{"compound": "monoclinic Hf₀.₅Zr₀.₅O₂, space group P21/c, with Mg on 6.25% and W on 6.25% of cation sites", "system": "zero pressure, one Hf₁₄Zr₁₄Mg₂W₂O₆₄ SQS", "method": "r2SCAN+rVV10", "remark": "not checked against measurements", "shortest edge of the pseudocubic cell [Å]": 5.095, "middle edge of the pseudocubic cell [Å]": 5.180, "longest edge of the pseudocubic cell [Å]": 5.262}
{"compound": "antipolar orthorhombic Pbca Hf₀.₅Zr₀.₅O₂ with a strontium cation fraction of 6.25% and a compensating oxygen-vacancy concentration of 3.12% of O sites", "system": "Hf₁₅Zr₁₅Sr₂O₆₂ SQS supercell, one configuration, matched to the polar phase's (111) plane at +2% biaxial strain, own lowest-energy orientation", "method": "r2SCAN+rVV10", "remark": "not checked against measurements", "shortest edge of the pseudocubic cell [Å]": 5.064, "middle edge of the pseudocubic cell [Å]": 5.158, "longest edge of the pseudocubic cell [Å]": 5.308}
{"compound": "antipolar orthorhombic (Pbca) Hf0.5Zr0.5O2 with Mg on 3.12% of the cation sites and compensating vacancies on 1.56% of the O sites", "system": "clamped to the polar phase's (001) plane at +3% biaxial strain, in its own lowest orientation, one quasi-random Zr16Hf15MgO63 cell", "method": "DFT (LDA)", "remark": "not checked against measurements", "shortest edge of the pseudocubic cell [Å]": 4.847, "middle edge of the pseudocubic cell [Å]": 5.145, "longest edge of the pseudocubic cell [Å]": 5.343}
{"compound": "antipolar orthorhombic (Pbca) ZrO2 with Al on 12.5% of the cation sites and compensating vacancies on 3.12% of the O sites", "system": "clamped to the polar phase's (111) plane at 0% biaxial strain, in its own lowest orientation, one quasi-random Zr28Al4O62 cell", "method": "r2SCAN+rVV10", "remark": "not checked against measurements", "shortest edge of the pseudocubic cell [Å]": 5.006, "middle edge of the pseudocubic cell [Å]": 5.070, "longest edge of the pseudocubic cell [Å]": 5.190}